Simulation summary

formula, system, theory, remark, result
reaction SiOC(CH3)(CHC(CH3)(O))* → acac* + Si* on Si-terminated PtSi(011) (axes b < a < c), acac: acetylacetonate, RPBE//rev-vdW-DF2, "the barrier may be too low, as DFT didn't follow the whole path; a much lower path may exist", reaction barrier measured from the adsorbed reactant 1.37 eV
*MoOCl4 → *MoCl4 + *O on Mo(110) predosed with hydrogen to 5.3 atoms nm⁻², supercell area of 1.12 nm², rev-vdW-DF2, this method missed its lab check on clean surfaces' barriers; an adsorbed state may be short-lived; it may split as it lands; the saddle has no imaginary mode on a rigid slab; the top lies below the separated reactants or products, reaction barrier measured from the adsorbed reactant -0.01 eV
dissociation of adsorbed CH3N into CH3* and N* on Si-terminated C54 TiSi2(111), -, RPBE//rev-vdW-DF2, -, reaction barrier measured from the adsorbed reactant 1.56 eV
the reaction N2H4* → NH2NH* + H* on Rh(111) precovered with 1.9 acac per nm², "1.57 nm² cell, acac: acetylacetonate", RPBE//rev-vdW-DF2, "the barrier may be too high, as the path starts above the reactants' lowest state", reaction barrier measured from the adsorbed reactant 1.19 eV; reverse E_a relative to isolated adsorbed products 1.10 eV
the reaction Mo(NH)(PF3)3* → MoN(PF3)3* + H* on Mo/N-terminated β-Mo2N(001), -, RPBE//rev-vdW-DF2, -, reaction barrier measured from the adsorbed reactant 1.24 eV
AlH2(CH3)* → AlH(CH3)* + H* on the Al-terminated RuAl(100) surface, -, optB88-vdW//rev-vdW-DF2, the same calculation in rev-vdW-DF2 missed its lab check; the saddle has no imaginary mode on a rigid slab, "reaction barrier measured from the adsorbed reactant 1.11 eV; transition-state level on the energy profile, with the gas-phase reactant as zero -1.28 eV"
the reaction AlFI2* → AlI2* + F* on Al-terminated Al3Ti(110), -, optB88-vdW//rev-vdW-DF2, the same calculation in rev-vdW-DF2 missed its lab check, "reaction barrier measured from the adsorbed reactant 0.53 eV; transition-state level on the energy profile, with the gas-phase reactant as zero -1.85 eV"
CH3C(CH)CH3* dissociation to CH3C(C)CH3* + H* at the (110) surface of tungsten, -, optB88-vdW//rev-vdW-DF2, the same calculation in rev-vdW-DF2 missed its lab check, reaction barrier measured from the adsorbed reactant 0.33 eV
the reaction SiFI* → SiF* + I* on Si-terminated NbSi2(10-12), -, r2SCAN+rVV10//rev-vdW-DF2, the same calculation in rev-vdW-DF2 missed its lab check, reaction barrier measured from the adsorbed reactant 0.08 eV
surface decomposition of (CH3)3CNH2* to (CH3)3CNH* + H* on the Si termination of tetragonal-phase WSi2(112), -, r2SCAN+rVV10//rev-vdW-DF2, the same calculation in rev-vdW-DF2 missed its lab check, "reaction barrier measured from the adsorbed reactant 1.09 eV; transition-state level on the energy profile, with the gas-phase reactant as zero -0.48 eV"
reaction Ta(Cp)* → Ta(cyclo[CCHCHCHCH])* + H* on Si-terminated TaSi2(10-12), -, optB88-vdW//rev-vdW-DF2, the same calculation in rev-vdW-DF2 missed its lab check, reaction barrier measured from the adsorbed reactant 1.82 eV
the reaction SiF2N(CH3)2* → N(CH3)2* + SiF2* on Si-terminated Mo3Si(110), -, rev-vdW-DF2, this method missed its lab check, reaction barrier measured from the adsorbed reactant 0.92 eV
SiH2CH3* → SiHCH3* + H* on the Si-terminated CoSi2(111) surface, -, RPBE//rev-vdW-DF2, -, reaction barrier measured from the adsorbed reactant 0.14 eV
reaction Ni(cyclo[CCHCHCHCH])(Cp)* → Ni(Cp)* + cyclo[CCHCHCHCH]* on Ni/Si-terminated NiSi(111), -, r2SCAN+rVV10//rev-vdW-DF2, the same calculation in rev-vdW-DF2 missed its lab check; the saddle has no imaginary mode on a rigid slab, reaction barrier measured from the adsorbed reactant 0.07 eV
bond-breaking step that turns adsorbed CH3 into adsorbed CH2 plus hydrogen adatom on Al/Ni-terminated NiAl(110), -, r2SCAN+rVV10//rev-vdW-DF2, the same calculation in rev-vdW-DF2 missed its lab check, reaction barrier measured from the adsorbed reactant 0.89 eV
the reaction Al(Me-amd)I* → AlI* + Me-amd* on Al-terminated θ-CuAl2(001), "Me-amd: N,N'-dimethylacetamidinate", RPBE//rev-vdW-DF2, -, reaction barrier measured from the adsorbed reactant 0.24 eV
cyclo[C(CH(CH3)2)CHCHC(CH3)(O)CHCH]* → cyclo[C(C(CH3)2)CHCHC(CH3)(O)CHCH]* + H* on Ru(10-11), -, r2SCAN+rVV10//rev-vdW-DF2, the same calculation in rev-vdW-DF2 missed its lab check, reaction barrier measured from the adsorbed reactant 0.09 eV
dissociation of adsorbed cyclo[C(CH2CH3)CH2CH2CH2CH2] into cyclo[C(CH2CH3)CH2CH2CH2CH]* and H* on Co(0001), -, r2SCAN+rVV10//rev-vdW-DF2, the same calculation in rev-vdW-DF2 missed its lab check, reaction barrier measured from the adsorbed reactant 0.10 eV
reaction Ta((CH3)3CN)(N(CH3)2)(NH)* → Ta((CH3)3CN)(N(CH3)2)N* + H* on N-terminated ε-TaN(10-11), -, r2SCAN+rVV10//rev-vdW-DF2, the same calculation in rev-vdW-DF2 missed its lab check, reaction barrier measured from the adsorbed reactant 1.03 eV
SiCl3F* → SiCl2F* + Cl* on the Mo/Si-terminated (110) surface of tetragonal MoSi2, -, rev-vdW-DF2, "this method missed its lab check; the saddle has no imaginary mode on a rigid slab; the barrier may be too low, as DFT didn't follow the whole path", "reaction barrier measured from the adsorbed reactant 0.39 eV; transition-state level on the energy profile, with the gas-phase reactant as zero -1.40 eV"
cleavage of adsorbed CNH into NH* and C* at the γ-TiAl(110) surface terminated by Al atoms, -, rev-vdW-DF2, this method missed its lab check, reaction barrier measured from the adsorbed reactant 0.66 eV
"transfer of the CF3C(O)CC(CF3)O ligand from adsorbed Ir(CF3C(O)CC(CF3)O) to the Ir(211) surface, giving Ir* and CF3C(O)CC(CF3)O*", -, r2SCAN+rVV10//rev-vdW-DF2, "the same calculation in rev-vdW-DF2 missed its lab check; the barrier may be too low, as DFT didn't follow the whole path", reaction barrier measured from the adsorbed reactant 0.96 eV
surface reaction Ta(CH3CH(CH2)CH3)F4(ads) → TaF4(ads) + CH3CH(CH2)CH3(ads) on Al-terminated Al3Ta(110), -, RPBE//rev-vdW-DF2, "the barrier may be too low, as DFT didn't follow the whole path", reaction barrier measured from the adsorbed reactant 0.44 eV
the reaction SiH* → H* + Si* on Si-terminated TiSi(210) (axes b < c < a), -, optB88-vdW//rev-vdW-DF2, the same calculation in rev-vdW-DF2 missed its lab check, reaction barrier measured from the adsorbed reactant 0.36 eV
breakdown of CCN already adsorbed on Al/Ir-terminated IrAl(110) into CN* and adsorbed C, -, r2SCAN+rVV10//rev-vdW-DF2, the same calculation in rev-vdW-DF2 missed its lab check; the surface itself rearranges, reaction barrier measured from the adsorbed reactant 1.36 eV
CH2C(O)O* dissociation into CH2* and CO2* on Cu(111), -, rev-vdW-DF2, this method missed its lab check, reaction barrier measured from the adsorbed reactant 1.08 eV
"SiCl2F* -> SiClF* + Cl* on δ-Ni2Si(100) with Ni termination, in the b < a < c setting", -, r2SCAN+rVV10//rev-vdW-DF2, "the same calculation in rev-vdW-DF2 missed its lab check; only an estimate, as no saddle converged", reaction barrier measured from the adsorbed reactant 0.07 eV
PF2O* dissociation to PF2* + O* at the (111) surface of platinum, -, optB88-vdW//rev-vdW-DF2, the same calculation in rev-vdW-DF2 missed its lab check, reaction barrier measured from the adsorbed reactant 2.11 eV
bond-breaking step that turns adsorbed Ti(NH2)Br into adsorbed Ti(NH2) plus bromine adatom on N/Ti-terminated TiN(100), -, optB88-vdW//rev-vdW-DF2, the same calculation in rev-vdW-DF2 missed its lab check; the top lies below the separated reactants or products, reaction barrier measured from the adsorbed reactant 1.41 eV